Calculated properties

Crystal; Symmetry; Case; measured; Functional; Remark; Result
monoclinic AgBi₃O₆; P2₁/c; -; -; DFT-r2SCAN; -; bulk modulus K 93 GPa
Be3SiAs2Se2; P-4m2; -; -; DFT-r2SCAN; -; average volume per atom 18.1 Å3/atom
X1-LSO; -; -; Lu2SiO5 (C2/c): density 7.35 g/cm³ (single crystal); DFT-r2SCAN; -; "ρ_calc 7.83 g/cm^3; formation energy with respect to competing phases 19 meV atom⁻¹; cohesive energy (E_coh) 7.04 eV per atom"
monoclinic BiV₃O₉; C2/m; -; -; r2SCAN+rVV10; -; "ρ_calc 5.14 g/cm^3; formation energy with respect to competing phases 34 meV atom⁻¹; cohesive energy (E_coh) 5.60 eV per atom"
rhombohedral Ge₄Te₃S; R3̄m; -; -; DFT-HSE06; -; calculated lowest direct bandgap 0.45 eV
monoclinic La₂Cu₂O₅; C2/c; temperature: 300; -; Boltzmann equation in r2SCAN+U; without scattering by spins; average lattice thermal conductivity at room temperature (r2SCAN+U) 1.85 W/m-K
monoclinic SrLaBi₃Nb₂O₁₁Te; P2₁; -; -; r2SCANh; -; average volume per atom 15.4 Å3/atom
orthorhombic Ag₃SbSe₄; Pmn2₁; -; -; DFT-HSE06; -; magnetic moment per atom 0.00 μB per atom
tetragonal HgCd₂BeTe₄; P4̄m2; -; -; r2SCAN+rVV10; -; bulk modulus K 46 GPa
monoclinic CuCdAlTe₃; Cm; -; -; Boltzmann equation in r2SCAN+rVV10; -; "relative coherence contribution to the lattice thermal conductivity at room temperature (BTE, r2SCAN) 0.98 %; κ_L anisotropy (max/min) at room temperature from the r²SCAN phonon BTE 1.27; minimum over directions of the lattice thermal conductivity κ_l at room temperature from r2SCAN Boltzmann transport 5.00 W/m-K; average phonon linewidth-to-frequency ratio at room temperature from the Boltzmann transport equation with r2SCAN 1.46 %; direction-averaged lattice contribution to the thermal conductivity at room temperature from Boltzmann transport theory at the r2SCAN level 5.54 W/m-K"
rhombohedral BaSO₃ (barium sulfite); R3m; (101̄4) surface plane; -; DFT-r2SCAN; may be polar; surface energy per unit area 0.46 J/m²
triclinic W₃Si₂O₁₃; P1; -; -; r2SCAN+U; -; "ion-clamped dielectric constant 4.09; frequency of the lowest-lying optical mode 32 cm^-1; max. Gamma-point phonon frequency (incl. LO/TO splitting) 1280 cm^-1; maximum principal refractive index n_max 2.13; maximum principal-axis Born charge Z* for W 10.82 e"
ZnAl2SnSb4; I-4; temperature: 300; -; Boltzmann equation in PET-MAD, on a structure that the potential relaxed and DFT didn't; -; "average lattice thermal conductivity at room temperature from the Boltzmann transport equation with a machine-learned potential 22.07 W/m-K; κ_ph at room temperature along the most thermally conductive direction, from the BTE using a machine learning potential (MLP) 22.94 W/m-K; min. principal κ_L (300 K, BTE, MLIP) 20.32 W/m-K; MLIP-based Boltzmann-transport lattice thermal conductivity anisotropy (highest/lowest direction) at room temperature 1.13; κ_L,avg (300 K, isotopically pure, BTE, MLIP) 22.52 W/m-K; average fractional linewidth Γ/ω at room temperature from the phonon BTE with an ML potential 0.63 %"
AuS3O9F3; P21/c; -; -; the Bethe-Salpeter equation (on r2SCAN's bands); -; "BSE binding energy of the lowest singlet exciton 2.455 eV; exciton singlet–triplet splitting 363.1 meV; polarization-maximized oscillator strength of the lowest bright excitonic transition 0.4 per nm³; total oscillator strength density of the lowest-lying bright exciton 0.13 per nm³; energy of the first non-dark singlet exciton relative to the lowest singlet 548 meV; energy separation from S_1 to the first bright excitonic state 565 meV"
hexagonal Be₂SiC₂; P6₃mc; -; -; DFT-r2SCAN; -; "modulus of rigidity (G) 144 GPa; modulus of elasticity 343 GPa"
GaGeAsSe; P63mc; start: r²SCAN; -; GW (G₀W₀@r2SCAN); -; calculated bandgap 1.38 eV
tetragonal GaSn₉; I4̄; wavelength: 633, thickness: 10; -; DFT-r2SCAN; -; "CIELAB a* 2; CIE 1976 colour parameter b* -6; CIELAB chroma C*_ab 6; fraction of incident solar radiation absorbed by a flat surface 57 %; light transmittance τ_v of a layer of thickness 10 nm under daylight illumination 34 %; spectral width of the hyperbolic region 0.00 eV"
monoclinic PdV₂Se₆; C2/m; (2 0 1̄) surface plane; -; r2SCAN+rVV10; -; vacuum work function 5.30 eV
rhombohedral AcHO; R3̄m; temperature: 300; -; DFT-r2SCAN; -; "highest principal lattice thermal conductivity (LTC) at room temperature from an r2SCAN phonon BTE calculation 20.90 W/m-K; isotope-pure κ_ph at room temperature, averaged over directions (BTE, r2SCAN) 18.03 W/m-K; τ_4ph⁻¹/τ_tot⁻¹ for heat-carrying modes (r2SCAN-BTE, T = 300 K) 4.0 %; mean free path above which phonons carry half of the heat at room temperature (Boltzmann transport, r²SCAN) 149.6 nm; lattice thermal conductivity along the a axis at room temperature from the Boltzmann transport equation with r2SCAN 20.90 W/m-K; κ_L along b at room temperature (r2SCAN, phonon BTE) 20.90 W/m-K"
AuZn2InSb8; P21; temperature: 300; -; DFT-r2SCAN; -; "highest principal lattice thermal conductivity (LTC) at room temperature from an r2SCAN phonon BTE calculation 2.80 W/m-K; isotope-pure κ_ph at room temperature, averaged over directions (BTE, r2SCAN) 2.58 W/m-K; τ_4ph⁻¹/τ_tot⁻¹ for heat-carrying modes (r2SCAN-BTE, T = 300 K) 11.1 %; mean free path above which phonons carry half of the heat at room temperature (Boltzmann transport, r²SCAN) 191.2 nm; lattice thermal conductivity along the a axis at room temperature from the Boltzmann transport equation with r2SCAN 2.65 W/m-K; κ_L along b at room temperature (r2SCAN, phonon BTE) 2.40 W/m-K"
tetragonal Pd₂ZrS₄; I4₁/a; -; -; DFT-r2SCAN; -; "modulus of rigidity (G) 38 GPa; modulus of elasticity 103 GPa"
spinel zinc cobaltite; -; element: Co; -; PBEsol+U+V; -; "mean linear-response U 8.44 eV; mean linear-response V (metal–ligand) 1.08 eV; d-projected weight at the valence-band maximum (VBM) within PBEsol+U+V 0.00 %"
ScGa2RhO6; P-3m1; -; -; r2SCAN, harmonic; -; "lowest zone-center optical phonon frequency from r2SCAN (imaginary modes shown as negative) 99 cm^-1; r2SCAN maximum zone-center phonon frequency without the nonanalytic correction 677 cm^-1; lowest phonon frequency at cell-doubling wave vectors from r2SCAN (negative values denote imaginary modes) 55 cm^-1; most negative vibrational frequency with the r2SCAN meta-GGA (0 if all frequencies are real) 0 cm^-1; r²SCAN maximum phonon frequency ω_max 724 cm^-1; ⟨ω_ph⟩ (r2SCAN) 391 cm^-1"
CdBe4Te5; P-4m2; temperature: 300; -; DFT-HSE06; -; lattice part of the thermal conductivity parallel to c at room temperature (Boltzmann transport theory, HSE06 hybrid DFT) 4.78 W/m-K
tetragonal NaRhPdSb; P4/nmm; -; -; DFT-PBEsol; -; enthalpy of formation -0.27 eV per atom
hexagonal Cs₃MgTiBr₉; P6₃22; -; -; r2SCAN with independent particles and HSE06's gap, at long wavelengths; -; "Δn(ω→0) in the IPA 0.002; n(0) (IPA) 1.89"
L10 CoNi; P4/mmm; -; -; DFT-r2SCAN; -; average volume per atom 10.6 Å3/atom
triclinic Ca₂Zr₇O₁₆; P1̄; -; -; DFT-r2SCAN; -; enthalpy of formation -3.66 eV per atom
GaAlSi2As2; P3m1; -; -; DFT-HSE06; -; "HSE06 Fermi surface complexity factor for electrons 14.3; HSE06 electron effective mass along the lightest direction 0.25 m_e; largest principal electron effective mass (HSE06) 6.83 m_e; min[E_CB2(k) − E_CB1(k)] for k near the CBM (HSE06) 0.38 eV; assured Fermi surface complexity factor for electrons from HSE06 14.3; assured DOS mass m_d* for electrons from HSE06 2.19 m_e"
KSrPb2Hf2TiTaS12; Pm; -; -; DFT-r2SCAN; -; magnetic moment per atom 0.00 μB per atom
triclinic NiMn₂GaO₆; P1; (011̄2) surface plane; -; DFT-r2SCAN; -; surface energy per unit area 1.10 J/m²
NaMg5CdInO8; Pm; -; -; DFT-HSE06; -; calculated bandgap 2.72 eV